Relaxed structures from a DFT study of interstitial H in amorphous SnO2

They can include metastable forms and reference structures, such as a clean host or a free molecule. Learned potentials proposed many of the starting structures, and made any amorphous part.

A periodic cell (HO104Sn52, charge +1), relaxed in HSE06:
157
Lattice="12.6216 0 0 0 12.6216 0 0 0 12.6216" pbc="T T T"
O 11.291 3.774 0.238
O 3.003 2.073 0.407
O 8.738 11.612 0.515
Sn 11.719 5.77 0.559
O 1.261 5.139 0.742
O 12.506 7.632 0.702
O 9.445 8.406 0.759
O 7.183 7.215 0.9
O 5.426 2.52 1.005
Sn 5.243 6.469 1.048
O 3.05 11.583 1.196
Sn 11.996 2.251 1.294
O 11.172 10.544 1.336
O 10.931 0.699 1.521
O 7.707 1.146 1.456
Sn 4.821 10.469 1.505
Sn 0.192 9.476 1.721
O 6.786 10.137 1.67
Sn 4.091 1.23 1.797
O 4.526 8.273 1.757
Sn 7.111 3.109 1.888
O 8.944 3.849 1.852
O 5.505 12.374 1.908
O 1.141 2.521 2.203
O 6.057 5.054 2.18
Sn 7.995 8.552 2.218
Sn 2.128 4.337 2.34
Sn 7.659 11.878 2.368
O 11.144 5.823 2.496
O 3.597 5.978 2.525
O 0.5 11.442 2.504
H 1.641 1.771 2.634
O 2.026 9.399 2.56
O 3.68 3.263 2.908
O 9.106 10.027 2.945
Sn 11.194 12.055 2.957
O 11.438 3.15 3.103
O 11.868 8.387 3.112
O 2.842 0.716 3.233
Sn 3.166 7.894 3.19
Sn 2.325 11.414 3.297
Sn 9.943 4.496 3.51
O 4.234 10.438 3.485
O 1.033 5.163 3.649
O 6.59 8.191 3.629
O 9.217 12.487 3.585
O 9.106 7.492 3.695
Sn 4.979 4.505 3.797
O 6.485 3.108 3.866
Sn 12.428 6.616 4.039
Sn 10.339 9.073 4.262
O 1.595 7.588 4.444
O 6.931 11.238 4.363
O 11.872 0.642 4.543
O 11.473 10.733 4.532
O 8.29 5.025 4.597
Sn 5.647 9.626 4.813
O 9.661 2.965 4.891
O 4.051 8.21 4.92
O 5.892 5.868 5.045
Sn 7.632 6.901 4.966
Sn 11.698 2.579 5.058
O 11.202 5.306 5.141
O 1.654 11.677 5.223
O 0.97 2.983 5.36
O 3.676 4.767 5.351
O 11.543 7.846 5.519
Sn 8.495 12.144 5.453
O 7.543 1.259 5.71
Sn 7.762 3.195 5.705
O 9.175 9.954 5.681
O 4.528 0.036 5.861
O 6.817 8.375 6.114
Sn 12.168 11.851 6.081
Sn 2.461 7.617 6.286
Sn 2.672 0.319 6.492
Sn 2.119 4.072 6.533
O 8.96 7.112 6.547
O 10.211 12.409 6.588
O 1.414 5.979 6.66
O 6 3.624 6.827
Sn 5.021 5.468 6.813
Sn 10.854 6.515 6.833
O 5.189 10.105 6.756
O 0.677 0.661 6.962
O 3.142 2.216 7.062
O 11.235 2.626 7.056
O 2.045 9.257 7.118
O 7.654 11.783 7.289
Sn 5.652 12.027 7.313
O 4.145 7.241 7.367
Sn 8.967 9.035 7.378
O 8.532 4.372 7.5
Sn 5.745 8.394 7.87
O 12.451 10.78 7.868
O 3.702 4.551 8
O 6.436 6.354 7.956
O 2.925 11.857 8.122
O 1.067 3.627 8.182
O 10.622 8.172 8.152
Sn 0.01 1.94 8.332
Sn 4.683 2.862 8.342
O 11.238 5.308 8.312
O 8.808 1.813 8.444
O 5.446 1.066 8.547
Sn 9.976 3.388 8.537
Sn 9.348 12.574 8.505
O 7.457 9.239 8.562
O 9.727 10.55 8.582
Sn 1.725 10.378 8.678
O 11.25 0.566 9.148
Sn 7.501 5.147 9.167
O 5.578 11.313 9.207
Sn 11.325 9.691 9.359
Sn 0.235 4.835 9.582
O 0.493 8.81 9.553
O 11.614 3.193 9.724
O 5.95 4.009 9.737
O 1.11 1.19 9.796
O 1.857 5.966 9.78
O 5.47 8.771 9.81
O 9.002 4.191 10.156
O 7.862 6.735 10.249
O 2.884 9.724 10.22
Sn 7.059 10.393 10.236
O 8.274 12.121 10.192
Sn 5.154 0.252 10.423
O 4.02 2.424 10.362
O 0.997 11.358 10.502
Sn 12.219 0.113 10.827
O 10.904 11.265 10.991
O 1.439 3.707 11.051
Sn 4.045 8.352 11.087
O 3.348 0.032 11.202
O 6.398 1.589 11.244
O 12.342 6.074 11.235
O 11.032 8.74 11.169
Sn 2.202 1.883 11.289
O 8.322 9.334 11.326
Sn 0.43 8.049 11.408
Sn 2.381 5.371 11.621
Sn 5.455 3.348 11.67
O 6.284 11.672 11.687
O 9.396 1.873 11.847
O 5.18 6.954 11.79
O 2.401 7.416 11.871
Sn 2.489 10.957 11.876
Sn 7.966 0.512 12.039
Sn 8.495 7.326 11.955
Sn 9.254 3.809 12.174
O 0.334 1.225 12.302
O 4.249 9.93 12.29
O 4.119 4.725 12.404
O 9.748 5.787 12.438
Sn 9.967 10.147 12.414
O 7.23 3.976 12.504
O 1.039 9.73 12.524

A periodic cell (HO104Sn52, charge +1), relaxed in r2SCAN:
157
Lattice="12.6216 0 0 0 12.6216 0 0 0 12.6216" pbc="T T T"
O 3.482 1.965 0.108
O 11.253 3.712 0.183
Sn 11.759 5.725 0.537
O 8.732 11.624 0.508
O 12.412 7.667 0.631
O 1.06 5.139 0.808
O 9.465 8.4 0.752
O 7.191 7.199 0.901
Sn 5.233 6.458 1.047
Sn 12.093 2.159 1.074
O 3.032 11.615 1.161
O 5.408 2.637 1.306
O 11.146 10.572 1.272
Sn 4.837 10.521 1.412
O 10.831 0.811 1.534
O 7.72 1.187 1.456
O 4.57 8.352 1.635
Sn 0.157 9.463 1.65
O 6.794 10.159 1.653
O 1.301 2.118 1.756
Sn 4.03 1.306 1.916
O 9.049 3.825 1.919
O 5.493 12.404 1.931
Sn 7.172 3.155 2.001
O 6.115 5.095 2.226
Sn 7.988 8.559 2.192
O 0.472 11.463 2.415
Sn 7.616 11.925 2.353
O 11.255 5.811 2.529
O 1.993 9.414 2.502
O 3.738 6.124 2.64
O 9.109 10.028 2.933
Sn 11.156 12.042 2.86
H 2.097 5.686 2.998
O 3.488 3.198 3.08
O 11.868 8.394 3.086
O 11.891 3.207 3.163
Sn 1.486 3.324 3.249
Sn 3.312 8.074 3.173
Sn 2.287 11.403 3.234
O 4.215 10.317 3.433
O 2.99 0.621 3.45
Sn 10.046 4.54 3.533
O 1.312 5.292 3.454
O 6.583 8.195 3.625
O 9.21 12.506 3.555
Sn 4.839 4.585 3.712
O 9.117 7.46 3.66
O 6.43 3.175 3.949
Sn 12.483 6.684 4.041
Sn 10.325 9.066 4.245
O 1.659 7.596 4.38
O 6.922 11.262 4.362
O 11.927 0.593 4.458
O 11.464 10.723 4.462
O 8.371 5.014 4.628
O 9.702 2.915 4.729
Sn 5.678 9.65 4.823
Sn 7.63 6.884 4.941
O 5.91 5.838 5.049
O 4.11 8.201 4.977
Sn 11.619 2.432 5.084
O 11.335 5.297 5.132
O 1.034 3.062 5.205
O 1.621 11.606 5.199
O 3.634 4.84 5.374
Sn 8.51 12.14 5.431
O 11.569 7.867 5.52
O 7.598 1.288 5.694
Sn 7.716 3.232 5.681
O 9.176 9.966 5.665
O 4.566 0.031 5.83
Sn 12.188 11.797 6.026
O 6.863 8.386 6.134
Sn 2.493 7.582 6.246
Sn 2.686 0.302 6.405
O 8.987 7.085 6.499
O 10.234 12.454 6.537
Sn 2.196 4.089 6.639
O 1.37 5.966 6.615
O 0.658 0.753 6.805
Sn 5.045 5.467 6.816
Sn 10.891 6.517 6.848
O 5.171 10.094 6.767
O 5.987 3.619 6.875
O 3.147 2.219 7.033
O 11.241 2.67 7.019
O 1.994 9.243 7.001
Sn 8.916 9.006 7.348
O 7.644 11.777 7.267
Sn 5.63 12.016 7.337
O 4.122 7.221 7.418
O 8.503 4.366 7.494
O 12.454 10.772 7.809
Sn 5.734 8.387 7.887
O 3.711 4.564 8.037
O 6.448 6.357 7.969
O 2.914 11.835 8.044
O 10.588 8.147 8.137
O 1.031 3.62 8.164
Sn 12.613 1.909 8.299
O 11.227 5.266 8.315
O 8.8 1.812 8.435
Sn 4.718 2.861 8.393
O 9.721 10.541 8.517
Sn 9.298 12.552 8.482
O 5.513 1.059 8.553
Sn 9.951 3.404 8.551
O 7.437 9.254 8.573
Sn 1.735 10.317 8.606
O 11.236 0.527 9.042
Sn 7.443 5.115 9.225
O 5.503 11.286 9.226
Sn 11.316 9.671 9.308
O 0.463 8.71 9.451
Sn 0.221 4.797 9.643
O 1.122 1.122 9.698
O 11.605 3.131 9.719
O 5.909 3.974 9.833
O 5.459 8.748 9.833
O 1.864 5.887 9.934
O 8.99 4.191 10.177
O 7.885 6.747 10.224
O 2.844 9.611 10.16
O 8.19 12.111 10.169
O 3.978 2.357 10.274
Sn 6.977 10.355 10.271
Sn 5.11 0.252 10.434
O 0.944 11.234 10.369
Sn 12.216 0.021 10.692
O 10.819 11.276 10.918
O 3.242 12.558 11.038
O 1.385 3.608 11.132
O 12.183 6.081 11.145
Sn 4.01 8.265 11.089
O 11 8.746 11.118
Sn 2.2 1.8 11.239
Sn 0.409 8 11.339
O 8.275 9.317 11.342
O 6.309 1.573 11.353
O 6.226 11.655 11.731
O 9.396 1.836 11.765
O 5.238 6.93 11.767
Sn 2.454 10.901 11.811
Sn 5.3 3.245 11.874
Sn 2.268 5.299 11.856
Sn 7.947 0.513 12.035
Sn 8.51 7.293 11.957
O 2.37 7.401 11.961
O 0.398 1.023 12.2
Sn 9.23 3.767 12.192
O 4.223 9.936 12.207
O 0.979 9.737 12.449
Sn 9.928 10.138 12.364
O 4.101 4.758 12.518
O 9.727 5.747 12.508
O 7.214 3.897 12.583

A periodic cell (HO104Sn52, charge +1), relaxed in HSE06:
157
Lattice="12.6216 0 0 0 12.6216 0 0 0 12.6216" pbc="T T T"
O 3.466 1.943 0.112
O 11.235 3.721 0.201
Sn 11.76 5.734 0.521
O 8.725 11.624 0.498
O 12.399 7.68 0.633
O 9.438 8.42 0.745
O 1.059 5.182 0.754
O 7.182 7.22 0.919
Sn 12.088 2.166 1.056
Sn 5.224 6.486 1.071
O 3.017 11.568 1.165
O 5.404 2.635 1.29
O 11.15 10.579 1.27
Sn 4.824 10.515 1.436
O 7.699 1.174 1.457
O 10.858 0.823 1.575
O 1.274 2.174 1.748
O 4.548 8.365 1.665
Sn 0.155 9.473 1.656
O 6.786 10.169 1.67
Sn 4.039 1.307 1.903
O 9.029 3.832 1.93
O 5.477 12.4 1.914
Sn 7.165 3.151 1.983
O 6.082 5.09 2.202
Sn 7.986 8.575 2.204
Sn 7.612 11.927 2.349
O 0.466 11.451 2.444
O 11.246 5.809 2.516
O 3.737 6.136 2.645
O 1.971 9.412 2.551
O 9.119 10.024 2.933
Sn 11.16 12.043 2.878
H 2.074 5.683 2.967
O 3.485 3.203 3.075
O 11.867 8.403 3.09
O 11.883 3.219 3.196
Sn 3.287 8.067 3.187
Sn 2.286 11.406 3.242
Sn 1.489 3.323 3.266
O 2.98 0.622 3.402
O 1.286 5.288 3.402
O 4.215 10.339 3.447
Sn 10.052 4.533 3.527
O 6.587 8.21 3.633
O 9.205 12.484 3.551
Sn 4.837 4.579 3.702
O 9.103 7.481 3.668
O 6.441 3.196 3.927
Sn 12.468 6.687 4.025
Sn 10.324 9.073 4.247
O 1.651 7.56 4.394
O 6.924 11.261 4.361
O 11.907 0.595 4.486
O 11.454 10.732 4.481
O 8.383 5.024 4.634
O 9.712 2.941 4.748
Sn 5.676 9.65 4.822
Sn 7.63 6.888 4.941
O 5.917 5.834 5.037
O 4.087 8.224 4.972
Sn 11.621 2.438 5.087
O 11.33 5.325 5.121
O 1.043 3.064 5.209
O 1.628 11.631 5.203
O 3.665 4.794 5.375
Sn 8.506 12.15 5.427
O 11.555 7.867 5.509
O 7.628 1.307 5.668
Sn 7.72 3.243 5.661
O 9.168 9.959 5.666
O 4.551 0.024 5.872
Sn 12.186 11.802 6.04
O 6.849 8.367 6.129
Sn 2.503 7.57 6.251
Sn 2.679 0.288 6.449
O 8.983 7.097 6.5
O 10.226 12.432 6.543
Sn 2.221 4.07 6.65
O 1.429 5.941 6.615
O 0.658 0.741 6.828
Sn 5.066 5.449 6.804
Sn 10.876 6.526 6.831
O 5.2 10.088 6.765
O 6.005 3.609 6.867
O 11.251 2.661 7.019
O 1.988 9.196 7.049
O 3.15 2.204 7.055
Sn 8.925 9.012 7.345
O 7.646 11.804 7.259
Sn 5.64 12.005 7.343
O 4.154 7.206 7.378
O 8.505 4.358 7.503
O 12.453 10.767 7.817
Sn 5.746 8.37 7.881
O 3.743 4.545 8.024
O 6.449 6.337 7.976
O 10.588 8.155 8.128
O 2.891 11.804 8.058
O 1.026 3.615 8.151
Sn 12.615 1.912 8.306
O 11.237 5.277 8.284
O 8.832 1.805 8.438
Sn 4.738 2.854 8.399
Sn 9.954 3.405 8.539
O 9.723 10.541 8.521
Sn 9.315 12.552 8.479
O 5.491 1.043 8.562
O 7.444 9.245 8.562
Sn 1.722 10.3 8.624
O 11.246 0.531 9.055
Sn 7.45 5.106 9.226
O 5.527 11.285 9.222
Sn 11.306 9.665 9.315
O 0.455 8.736 9.482
Sn 0.214 4.802 9.623
O 1.123 1.127 9.704
O 11.604 3.15 9.696
O 5.933 3.951 9.823
O 5.457 8.74 9.816
O 1.863 5.846 9.899
O 8.998 4.186 10.168
O 2.853 9.624 10.172
O 8.213 12.113 10.162
O 3.984 2.365 10.281
O 7.857 6.709 10.27
Sn 7.006 10.364 10.252
Sn 5.114 0.237 10.436
O 0.967 11.243 10.394
Sn 12.234 0.011 10.688
O 10.843 11.269 10.922
O 3.258 12.557 11.05
O 1.382 3.598 11.125
O 12.192 6.098 11.129
Sn 4.019 8.286 11.089
O 11.002 8.759 11.123
Sn 2.206 1.805 11.233
O 8.284 9.318 11.326
O 6.294 1.56 11.363
Sn 0.404 8.013 11.356
O 6.253 11.655 11.699
O 9.368 1.85 11.795
Sn 2.266 5.295 11.814
O 5.21 6.951 11.807
Sn 2.47 10.897 11.82
Sn 5.296 3.241 11.862
O 2.366 7.397 11.89
Sn 7.941 0.511 12.031
Sn 8.492 7.299 11.975
O 0.378 1.043 12.184
Sn 9.221 3.78 12.185
O 4.24 9.938 12.219
Sn 9.93 10.145 12.363
O 4.093 4.749 12.459
O 9.724 5.755 12.497
O 1.004 9.727 12.47
O 7.213 3.881 12.579

A periodic cell (HO104Sn52, charge +1), relaxed in r2SCAN:
157
Lattice="12.6216 0 0 0 12.6216 0 0 0 12.6216" pbc="T T T"
O 3.417 1.988 0.111
O 11.228 3.637 0.1
Sn 11.729 5.643 0.373
O 8.745 11.608 0.508
O 12.407 7.565 0.618
O 9.48 8.361 0.734
O 1.041 4.929 0.78
O 7.214 7.2 0.908
Sn 12.073 2.147 1.124
Sn 5.269 6.48 1.066
O 3.022 11.64 1.192
O 5.376 2.603 1.296
O 11.176 10.453 1.3
O 7.718 1.189 1.419
Sn 4.852 10.513 1.447
O 10.877 0.707 1.481
O 4.633 8.373 1.667
Sn 0.156 9.295 1.736
O 6.827 10.162 1.677
Sn 3.941 1.337 1.934
O 1.254 2.193 1.871
O 9.013 3.82 1.897
O 5.48 12.404 1.938
Sn 7.145 3.144 1.978
O 6.15 5.069 2.193
Sn 8.038 8.557 2.2
O 11.11 5.753 2.313
Sn 7.58 11.961 2.338
O 2.06 9.344 2.406
O 0.472 11.345 2.45
O 3.824 6.139 2.622
H 12.051 5.698 2.687
Sn 11.152 11.957 2.844
Sn 1.454 3.839 2.912
O 3.415 3.317 2.997
O 9.204 9.969 2.96
O 11.764 3.289 3.066
O 0.886 5.678 3.233
Sn 3.356 8.04 3.191
Sn 2.29 11.361 3.233
O 11.965 8.223 3.265
O 3.021 0.574 3.495
Sn 10.002 4.545 3.529
O 4.206 10.295 3.464
O 9.204 12.477 3.517
O 6.632 8.207 3.628
Sn 4.847 4.59 3.672
O 9.141 7.402 3.671
O 6.403 3.152 3.934
Sn 10.375 8.986 4.282
O 11.909 0.577 4.412
O 6.936 11.251 4.354
O 1.786 7.94 4.542
O 11.467 10.687 4.481
O 8.337 4.996 4.622
O 9.733 2.925 4.743
Sn 0.156 6.795 4.659
Sn 5.71 9.656 4.84
Sn 7.617 6.884 4.931
Sn 11.703 2.455 4.981
O 1.022 3.287 4.967
O 5.915 5.827 5.035
O 4.252 8.153 4.99
O 11.23 5.44 5.146
O 1.627 11.552 5.202
O 3.637 4.888 5.326
Sn 8.531 12.119 5.405
O 7.601 1.261 5.643
O 9.179 9.943 5.649
Sn 7.735 3.203 5.656
O 11.564 7.98 5.807
O 4.597 12.598 5.812
Sn 12.193 11.801 6.007
O 6.867 8.398 6.151
Sn 2.711 0.278 6.34
Sn 2.659 7.714 6.318
O 1.357 6.077 6.37
Sn 2.196 4.051 6.483
O 8.912 7.109 6.513
O 10.239 12.436 6.521
O 0.679 0.792 6.709
Sn 5.066 5.436 6.797
O 5.168 10.073 6.795
O 3.155 2.208 6.923
O 11.277 2.661 6.944
O 6.006 3.597 6.868
Sn 10.736 6.505 6.937
O 2.139 9.315 7.147
O 7.653 11.755 7.247
Sn 8.884 9.046 7.349
Sn 5.638 11.996 7.343
O 8.545 4.387 7.465
O 4.156 7.175 7.499
O 12.466 10.799 7.819
O 3.674 4.533 7.949
O 6.467 6.332 7.949
Sn 5.759 8.369 7.916
O 1.034 3.638 8.03
O 2.899 11.923 8.064
Sn 0.007 1.897 8.237
O 11.243 5.244 8.324
O 10.443 8.102 8.272
O 8.798 1.814 8.357
Sn 4.69 2.841 8.357
O 5.505 1.048 8.534
Sn 9.98 3.381 8.502
O 9.731 10.557 8.499
Sn 9.292 12.554 8.459
O 7.433 9.257 8.608
Sn 1.73 10.414 8.685
O 11.224 0.537 9.021
Sn 7.44 5.072 9.205
O 5.49 11.279 9.236
Sn 11.296 9.661 9.311
O 0.452 8.733 9.454
Sn 0.287 4.77 9.571
O 1.1 1.111 9.667
O 11.647 3.116 9.658
O 5.878 3.952 9.794
O 1.931 5.859 9.867
O 5.436 8.753 9.853
O 8.987 4.133 10.133
O 8.172 12.105 10.141
O 3.957 2.315 10.245
O 7.824 6.701 10.232
O 2.798 9.627 10.237
Sn 6.966 10.352 10.292
Sn 5.075 0.243 10.423
O 0.913 11.262 10.446
Sn 12.168 0.059 10.703
O 10.801 11.276 10.921
O 1.405 3.601 11.039
O 12.27 6.062 11.082
Sn 3.992 8.282 11.123
O 11.01 8.741 11.131
O 3.222 12.536 11.067
Sn 2.177 1.774 11.217
O 6.286 1.552 11.338
Sn 0.41 8.033 11.35
O 8.282 9.307 11.34
O 9.378 1.79 11.717
O 6.222 11.648 11.737
Sn 2.282 5.272 11.809
O 5.22 6.941 11.788
Sn 5.279 3.221 11.86
Sn 8.494 7.282 11.937
Sn 2.412 10.903 11.901
Sn 7.931 0.477 12.013
O 2.348 7.357 11.956
O 0.395 1.05 12.2
Sn 9.198 3.717 12.152
O 4.202 9.944 12.253
O 9.717 5.707 12.389
Sn 9.946 10.119 12.378
O 7.189 3.864 12.545
O 4.098 4.74 12.48
O 0.951 9.696 12.508

A periodic cell (HO104Sn52, charge +1), relaxed in HSE06:
157
Lattice="12.6216 0 0 0 12.6216 0 0 0 12.6216" pbc="T T T"
O 3.41 1.958 0.11
O 11.2 3.656 0.112
Sn 11.723 5.675 0.338
O 8.741 11.614 0.497
O 12.376 7.605 0.601
O 1.007 5.043 0.667
O 9.459 8.388 0.724
O 7.214 7.225 0.93
Sn 12.061 2.174 1.108
Sn 5.277 6.514 1.093
O 3.028 11.605 1.186
O 5.369 2.608 1.283
O 11.189 10.47 1.291
O 7.697 1.184 1.423
O 10.91 0.727 1.529
Sn 4.853 10.51 1.457
O 4.628 8.396 1.684
Sn 0.164 9.311 1.729
O 6.833 10.174 1.698
O 1.233 2.272 1.831
Sn 3.976 1.31 1.9
O 8.992 3.822 1.917
O 5.483 12.398 1.918
Sn 7.134 3.147 1.964
O 6.123 5.062 2.173
Sn 8.051 8.575 2.215
O 11.137 5.698 2.301
Sn 7.586 11.967 2.332
O 2.048 9.354 2.454
O 0.474 11.339 2.474
O 3.853 6.168 2.636
H 12.072 5.584 2.658
Sn 11.162 11.952 2.856
O 3.428 3.311 3.029
O 9.239 9.96 2.961
O 11.751 3.261 3.13
Sn 1.465 3.734 3.074
O 0.893 5.579 3.238
Sn 3.357 8.054 3.197
Sn 2.298 11.371 3.235
O 11.977 8.223 3.254
O 3.011 0.586 3.428
Sn 10 4.532 3.531
O 4.218 10.324 3.465
O 9.204 12.454 3.516
O 6.647 8.219 3.637
Sn 4.846 4.597 3.672
O 9.14 7.418 3.68
O 6.411 3.177 3.919
Sn 10.393 8.983 4.284
O 11.894 0.568 4.444
O 6.943 11.25 4.356
O 1.798 7.861 4.525
O 11.474 10.688 4.495
O 8.343 5.006 4.629
Sn 0.152 6.761 4.609
O 9.71 2.941 4.77
Sn 5.716 9.657 4.837
Sn 7.623 6.887 4.932
Sn 11.655 2.431 5.01
O 1.016 3.23 5.044
O 5.916 5.831 5.031
O 4.232 8.195 4.984
O 11.225 5.444 5.129
O 1.64 11.591 5.201
O 3.65 4.852 5.343
Sn 8.53 12.128 5.404
O 7.616 1.272 5.627
Sn 7.718 3.209 5.643
O 9.19 9.928 5.65
O 11.586 7.954 5.775
O 4.571 12.611 5.859
Sn 12.195 11.797 6.02
O 6.861 8.38 6.146
Sn 2.648 7.692 6.309
Sn 2.696 0.271 6.403
O 1.37 6.051 6.352
Sn 2.208 4.053 6.53
O 8.922 7.112 6.513
O 10.234 12.418 6.523
O 0.67 0.768 6.753
Sn 5.078 5.425 6.791
O 5.205 10.079 6.787
O 5.998 3.587 6.854
Sn 10.747 6.514 6.913
O 3.141 2.202 6.972
O 11.269 2.646 6.959
O 2.114 9.264 7.167
O 7.659 11.777 7.241
Sn 8.897 9.044 7.346
Sn 5.657 11.998 7.342
O 4.175 7.172 7.449
O 8.515 4.363 7.477
O 12.463 10.786 7.82
Sn 5.766 8.363 7.903
O 1.007 3.645 8.035
O 3.697 4.531 7.955
O 6.458 6.32 7.959
O 2.875 11.882 8.084
O 10.467 8.118 8.24
Sn 0.002 1.903 8.254
O 11.225 5.243 8.288
O 8.822 1.8 8.371
Sn 4.699 2.839 8.367
O 5.481 1.039 8.54
Sn 9.964 3.384 8.496
O 9.731 10.555 8.503
Sn 9.313 12.552 8.46
O 7.44 9.248 8.593
Sn 1.717 10.383 8.692
O 11.236 0.536 9.036
Sn 7.44 5.072 9.21
O 5.519 11.284 9.226
Sn 11.291 9.663 9.311
O 0.45 8.764 9.475
O 11.626 3.131 9.644
Sn 0.246 4.78 9.571
O 1.1 1.12 9.675
O 5.897 3.936 9.783
O 1.881 5.85 9.839
O 5.438 8.744 9.832
O 8.985 4.139 10.129
O 8.194 12.108 10.137
O 2.821 9.646 10.233
O 3.962 2.326 10.251
O 7.803 6.676 10.271
Sn 6.995 10.364 10.268
Sn 5.079 0.232 10.421
O 0.936 11.269 10.459
Sn 12.192 0.05 10.702
O 10.819 11.286 10.927
O 1.405 3.598 11.012
O 12.202 6.112 11.03
Sn 4.008 8.302 11.118
O 11.012 8.771 11.125
O 3.237 12.542 11.069
Sn 2.18 1.788 11.213
O 6.268 1.543 11.347
O 8.285 9.313 11.327
Sn 0.409 8.043 11.352
O 9.346 1.809 11.744
O 6.246 11.651 11.704
Sn 5.274 3.221 11.844
Sn 2.276 5.28 11.761
O 5.199 6.961 11.831
O 2.352 7.369 11.876
Sn 2.437 10.901 11.892
Sn 7.923 0.48 12.008
Sn 8.476 7.296 11.952
Sn 9.186 3.734 12.147
O 0.374 1.082 12.186
O 4.226 9.948 12.254
O 4.084 4.729 12.404
O 9.697 5.721 12.397
Sn 9.952 10.133 12.373
O 7.186 3.852 12.543
O 0.99 9.69 12.516

A periodic cell (HO104Sn52, charge -1), relaxed in r2SCAN:
157
Lattice="12.6216 0 0 0 12.6216 0 0 0 12.6216" pbc="T T T"
O 3.63 1.657 0.084
O 11.24 3.762 0.181
O 8.742 11.639 0.469
Sn 11.682 5.766 0.602
Sn 12.451 2.218 0.679
O 12.444 7.665 0.662
O 9.484 8.435 0.749
O 7.2 7.3 0.884
O 0.978 5.067 1
O 2.989 11.492 1.127
Sn 5.292 6.617 1.232
O 11.182 10.68 1.213
O 5.397 2.697 1.335
O 7.718 1.201 1.398
O 11.082 1.058 1.465
Sn 4.77 10.484 1.472
Sn 0.155 9.526 1.647
O 6.754 10.165 1.605
O 4.424 8.378 1.824
O 9.057 3.865 1.883
O 5.467 12.418 1.914
Sn 3.991 1.405 2.011
O 1.302 2.228 1.957
Sn 7.2 3.171 1.963
O 6.213 5.127 2.224
Sn 7.994 8.62 2.193
Sn 7.572 11.944 2.322
O 0.508 11.471 2.433
O 11.135 5.979 2.548
O 1.982 9.325 2.477
O 3.864 6.066 2.65
Sn 11.227 12.261 2.791
O 9.074 10.124 2.875
O 3.434 3.299 2.994
Sn 1.417 3.906 2.986
O 11.822 8.503 3.07
O 11.882 3.523 3.225
Sn 2.317 11.358 3.245
Sn 2.994 7.776 3.284
O 3.017 0.571 3.502
Sn 10.064 4.58 3.521
O 1.39 5.833 3.498
O 4.214 10.47 3.497
O 9.214 12.59 3.474
O 6.56 8.212 3.601
Sn 4.9 4.535 3.671
O 9.09 7.57 3.66
O 6.469 3.148 3.919
Sn 12.428 6.854 4.141
Sn 10.3 9.195 4.212
O 6.917 11.279 4.331
O 11.402 10.879 4.39
O 11.95 0.721 4.451
O 8.371 5.054 4.588
O 9.733 2.967 4.73
O 1.453 8.041 4.681
Sn 5.618 9.645 4.783
Sn 7.643 6.913 4.939
Sn 11.736 2.608 5.039
O 1.122 3.258 5.017
O 5.922 5.88 5.033
O 4.009 8.254 4.965
O 11.342 5.421 5.226
O 1.62 11.527 5.216
O 3.757 4.698 5.319
Sn 8.52 12.179 5.37
O 11.399 8.023 5.547
O 9.132 10.044 5.629
O 7.616 1.307 5.695
Sn 7.73 3.256 5.667
O 4.588 0.064 5.83
Sn 12.17 11.873 5.98
O 6.857 8.43 6.12
Sn 2.691 0.287 6.355
Sn 2.273 4.042 6.518
O 1.874 6.086 6.488
O 8.956 7.107 6.513
Sn 2.488 8.084 6.459
O 10.227 12.464 6.512
O 0.692 0.779 6.783
O 5.928 3.618 6.817
Sn 5.006 5.509 6.774
O 5.133 10.083 6.756
O 11.173 2.591 6.974
Sn 10.901 6.576 6.956
O 3.109 2.179 7.078
H 1.026 6.25 7.191
O 7.652 11.776 7.223
Sn 8.885 9.038 7.287
Sn 5.648 12 7.314
O 4.165 7.305 7.447
O 8.369 4.229 7.47
O 12.509 10.637 7.654
O 0.809 3.78 7.817
O 0.075 6.558 7.93
Sn 5.783 8.381 7.919
O 2.916 11.69 7.914
O 3.704 4.557 7.993
O 6.449 6.341 7.957
O 10.428 8.151 8.245
Sn 0.01 1.998 8.253
Sn 4.728 2.872 8.366
O 10.651 5.218 8.419
O 9.759 10.561 8.446
O 5.51 1.05 8.527
O 8.747 1.742 8.508
Sn 9.877 3.332 8.542
Sn 1.771 10.162 8.502
Sn 9.312 12.522 8.45
O 7.448 9.295 8.572
O 11.286 0.519 8.978
Sn 7.428 5.088 9.211
O 5.517 11.267 9.204
Sn 12.578 5.055 9.306
Sn 11.294 9.637 9.292
O 0.451 8.727 9.473
O 11.64 3.185 9.65
O 1.152 1.2 9.652
O 5.872 3.968 9.818
O 5.519 8.676 9.906
O 1.827 4.969 9.963
O 2.887 9.489 10.115
O 8.893 4.09 10.192
O 1.053 11.176 10.212
O 8.219 12.069 10.163
O 3.971 2.307 10.256
O 7.804 6.706 10.269
Sn 6.963 10.343 10.292
Sn 5.155 0.256 10.412
Sn 12.326 12.555 10.555
O 10.898 11.21 10.841
O 3.283 12.429 10.884
Sn 4.012 8.14 11.102
O 10.985 8.698 11.124
Sn 2.298 1.623 11.247
O 12.319 6.051 11.18
O 6.347 1.592 11.308
O 8.315 9.323 11.31
Sn 0.381 8.006 11.366
O 9.438 1.823 11.728
O 2.281 7.172 11.673
O 6.225 11.658 11.712
Sn 2.5 10.826 11.758
O 1.163 3.118 11.872
Sn 5.291 3.235 11.873
Sn 2.05 5.019 11.9
O 5.141 6.793 11.916
Sn 8.532 7.327 11.936
Sn 7.974 0.527 11.996
O 0.601 0.589 12.196
Sn 9.247 3.747 12.199
O 4.23 9.812 12.224
O 3.908 4.547 12.426
O 9.727 5.774 12.449
O 0.981 9.721 12.409
Sn 9.951 10.163 12.35
O 7.22 3.873 12.56
